First-principles data

- RbWF6 (space group R-3): DFT (PBEsol) single-crystal elastic constant C44 4.75 GPa, Poisson's ratio (Voigt–Reuss–Hill average) 0.229, isotropic aggregate V_P 2.023 km s⁻¹, S-wave velocity of the polycrystalline material 1.200 km s⁻¹, θ_D from elastic constants 154.8 K
- CdZn₃Se₂Te₂ (space group Pm), -2.4% equibiaxial strain in (010): HSE06 hybrid DFT (remark: without LO-TO splitting) highest phonon wavenumber at q = 0 (without LO–TO splitting) 219 cm-1
- rock salt germanium carbide (space group Fm-3m): LAK (remark: doubtful: it includes the strain energy of another functional's geometry) energy per atom referenced to the R3m structure 1027 meV atom⁻¹
- Fr2KBiH2F4 (space group I4/mmm): r2SCAN+D4 mean atomic volume 22 Å³/atom
- MnPd₂ (space group C2/m): HSE06 hybrid DFT (remark: not the ground state) total magnetic moment per atom 1.6 Bohr magnetons per atom
- B33 NiTi (space group Cmcm), -1% equibiaxial strain in (001): TM DOS near E_F (about ±0.2 eV) 0.663 states/eV per atom, mean magnitude of the group velocity on the Fermi surface 2.130 10⁵ m/s
- CdAl₄As₄S (space group R3m): DFT (PBEsol) lowest optical-branch frequency at the BZ center (negative for an imaginary mode) 39.76 cm-1, mean clamped-ion dielectric constant 8.888, orientationally averaged refractive index in the long-wavelength limit 2.981
- RuNi8 (space group I4/mmm): PBEsol+DMFT largest long-lived d-shell local moment in the paramagnetic state 0.474 Bohr magnetons, instantaneous d-shell moment (maximum over sites) 1.593 Bohr magnetons, quasiparticle mass enhancement 1/Z 1.889
- wolframite indium orthotantalate, +1% equibiaxial strain in (001): HSE12s calculated E_g (direct) 5.894 eV, strain energy E_s 2.354 meV atom⁻¹, mean in-plane stress σ_∥ (positive = tensile) 3.116 GPa
- ZnSnSbP (space group Cc): optB88-vdW (remark: doubtful: it includes the strain energy of another functional's geometry) ΔE_mix vs. I-42d ZnSnP₂ and I-42d ZnSnSb₂ 22.77 meV atom⁻¹
- MgCd₃S₃Se (space group P3m1), -2.4% equibiaxial strain in (0001): r2SCAN+D4 mean clamped-ion dielectric constant 5.168, orientationally averaged refractive index in the long-wavelength limit 2.273
- CaRh3SnGe (space group P-6m2): r2SCAN meta-GGA mean atomic volume 18 Å³/atom
- Sc2Si3 (space group Imm2): optB88-vdW mean atomic volume 18 Å³/atom
- Ti₂Hf₅C₇ (space group R3m): r2SCAN meta-GGA CBM effective mass 0.52 m_e
- Sr2CuZn (space group R3m), +2.4% uniaxial strain along [11-20]: r2SCAN meta-GGA lowest optical-branch frequency at the BZ center (negative for an imaginary mode) 63.34 cm-1
- 2H-tungsten telluride, uniaxial [0001] strain of -0.8%: DD-RSH-CAM calculated VBM–CBM gap 1.2 eV [observed: WTe2 (1T', 6-layer polytype): band gap = 0.06 eV (quantum spin Hall monolayer on bilayer graphene/6H-SiC, ARPES)]
- CsNaMgO₂ (space group C2/c): MACE-MPA-0 (machine-learned potential) mean atomic volume 17 Å³/atom
- CaCd₃O₄ (space group Pmmm): HSEsol CBM effective mass 0.21 m_e
- Sr₄SbTe₂Cl (space group I4/mmm), +2.4% equibiaxial strain in (100): HSE06 hybrid DFT calculated VBM–CBM gap 1.9 eV
- WNi₈ (space group I4/mmm): MACE-MPA-0 (machine-learned potential) bulk modulus 211 GPa
- MgBe₂HgTe₄ (space group P-42m): r2SCAN+D3(BJ) heat of formation -0.5 eV per atom
- BaSbO2Cl (space group Cmcm): HSE06 hybrid DFT calculated VBM–CBM gap 4.0 eV
- Ag₂H₆P₂IBr (space group Pm): r2SCAN meta-GGA lowest optical-branch frequency at the BZ center (negative for an imaginary mode) 20.20 cm-1, mean clamped-ion dielectric constant 3.771, orientationally averaged refractive index in the long-wavelength limit 1.942
- orthorhombic InS (space group Pnnm): PBEsol+D3(BJ) (remark: doubtful: it includes the strain energy of another functional's geometry) heat of formation -0.7 eV per atom [observed: formation enthalpy = -33 kcal/mol, or -0.716 eV/atom (298 K)]
- Zn₂SCl₂ (space group P-3m1): DFT-LDA heat of formation -1.1 eV per atom
- Nb₂Ta₂CN₃ (space group P3m1), keeping the Nb₂Mo₂CN₃ lattice: DFT (PBEsol) basal-plane resistivity due to electron-phonon scattering at room temperature 33.77 μΩ·cm, phonon-induced electrical resistivity in the c direction at room temperature 276.5 μΩ·cm, EPC constant λ 0.859, electron mean free path at room temperature 2.956 nm
- InSbO₂ (space group R-3m): SG4 (remark: without LO-TO splitting) highest phonon wavenumber at q = 0 (without LO–TO splitting) 514 cm-1
- ZrVNiSi₃ (space group Amm2): DFT (PBEsol) mean atomic volume 14 Å³/atom
- Si₃C (space group P3m1), pressurized to 12 GPa: DFT (PBEsol) DOS near E_F (about ±0.4 eV) 0.297 states/eV per atom
- AgPS (space group Pnma), pressurized to 1.5 GPa: DFT-LDA mean atomic volume 19 Å³/atom
- HgMg₃STe₃ (space group Amm2): HSE06 hybrid DFT calculated VBM–CBM gap 1.4 eV
- In4AlAsSb4 (space group R3m): DFT (PBEsol) mean atomic volume 32 Å³/atom